DFT results

At the r2SCAN+rVV10 level, the (110) surface of Sc4N [C2/c] shows a surface energy γ of 1.49 J m-2.
At the r²SCAN level, a Cu₂ZnSnSe₃S(100) slab [P1] shows a surface energy γ of 0.44 J m-2.
At the r²SCAN level, a Zr₂GeTe(10-10) slab [P6₃/mmc] shows a surface energy γ of 1.14 J m-2.
According to r2SCAN+rVV10, the (210) surface of MgPd2Sb [Fm-3m] has a surface energy γ of 1.18 J m-2.
According to r2SCAN+rVV10, a SrNi₂Sb₂(116) slab [I4/mmm] (NSP calculation) has a surface energy γ of 0.85 J m-2.
At the r²SCAN level, an Ag₂BeSiSe₄(121) slab [I-4] shows a surface energy γ of 0.41 J m-2.
At the PBEsol level, the (310) surface of Ta4W [I4/m] shows a surface energy γ of 2.82 J m-2.
At the r²SCAN level, a Sr₄Ca₁₁CrO₁₆(103) slab [I4/mmm] (remark: may be polar) shows a surface energy γ of 0.88 J m-2.
At the r²SCAN level, the (100) surface of Zn2AsN3 [Cmc21] shows a surface energy γ of 1.30 J m-2.
According to r²SCAN, a Ta₂Ga(211) slab [I4/mcm] has a surface energy γ of 2.56 J m-2.
At the r²SCAN level, an ordered V₃Ge₀.₅Si₀.₅(321) slab [Pm-3] shows a surface energy γ of 2.50 J m-2.
According to r²SCAN, a FeNi₄Zn₃(104) slab [P4/mmm] has a surface energy γ of 1.77 J m-2.
At the r2SCAN+rVV10 level, a Ca₃Al₃N₅(-121) slab [P-1] shows a surface energy γ of 1.44 J m-2.
At the r²SCAN level, a scandium carbodiimide(01-12) slab [R-3c] shows a surface energy γ of 0.55 J m-2.
According to r²SCAN, a tetragonal platinous oxide(210) slab has a surface energy γ of 1.17 J m-2.
According to r2SCAN+rVV10, a Zr₅S₂(30-1) slab [C2/c] has a surface energy γ of 1.76 J m-2.
At the r²SCAN level, a CsSbTeO₆(031) slab [Imma] (remark: may be polar) shows a surface energy γ of 1.27 J m-2.
At the r²SCAN level, a NiPd₃Si₄(001) slab [P2₁/m] (NSP calculation) shows a surface energy γ of 1.43 J m-2.
At the r²SCAN level, a Pr₂NdSi₂(201) slab [P4/mbm] shows a surface energy γ of 1.03 J m-2.
According to r²SCAN, the (116) surface of Mn3Al5 [I4/mmm] has a surface energy γ of 1.49 J m-2.
At the r²SCAN level, a C49-titanium disilicide(101) slab shows a surface energy γ of 1.72 J m-2.
According to r²SCAN, a Pr₂AuP₃(111) slab [Pnma] (remark: perhaps lowered by a distortion) has a surface energy γ of 0.90 J m-2.
According to r2SCAN+rVV10, an ordered Mg₀.₂₅Hg₀.₅Cd₀.₂₅Te(001) slab [I-42m] has a surface energy γ of 0.23 J m-2.
According to r2SCAN+rVV10, a sodium carbodiimide(010) slab [C2/m] has a surface energy γ of 0.45 J m-2.
According to r²SCAN, a Ce₂Y₂O₇(211) slab [Fd-3m] (remark: may be polar) has a surface energy γ of 0.82 J m-2.
At the r²SCAN level, a pyrochlore bismuth ruthenium oxide(331) slab shows a surface energy γ of 0.93 J m-2.
According to r2SCAN+rVV10, a TaRuB(211) slab [Pmma] has a surface energy γ of 3.45 J m-2.
According to r²SCAN, the (01-12) surface of V5Al2C3 [R-3m] has a surface energy γ of 2.24 J m-2.
According to r²SCAN, a Magnéli phase V₆O₁₁(011) slab has a surface energy γ of 1.17 J m-2.
At the r²SCAN level, the (111) surface of Zr8C2O [C2/m] shows a surface energy γ of 1.86 J m-2.
At the r²SCAN level, the (010) surface of Mn2Al2Ge [C2/m] shows a surface energy γ of 1.21 J m-2.
At the r²SCAN level, a CdBeS₂(210) slab [Pna2₁] shows a surface energy γ of 0.50 J m-2.